Computed values

At the PBEsol+D3(BJ) level, a neutral P interstitial (P_i) in Ba2P7Br [P21/m] (relative to the pure elements, supercell of 40 atoms) (remark: doubtful: it includes the strain energy of another functional's geometry) shows a defect formation energy of 1.24 eV.

At the LDA level, a neutral missing Si atom (V_Si) (site 1 of 3) in Si7C [I-42m] (32-atom cell, Si-rich growth conditions) (remark: doubtful: it includes the strain energy of another functional's geometry) shows a defect formation energy of 3.42 eV.